Simulation summary

According to r2SCAN-D4//ωB97X-D3(BJ), the gas-phase dissociative ionization e⁻ + BMe2(NH3) → BMe2 + NH3⁺ + 2 e⁻ (remark: not checked against measurements) has a thermodynamic threshold energy at 0 K of 10.78 eV.
According to CCSD(T)//ωB97X-D3(BJ), the gas-phase ion-pair dissociation e⁻ + SbHCl → SbCl⁺ + H⁻ + e⁻ (remark: not checked against measurements) has a thermodynamic threshold energy at 0 K of 10.14 eV.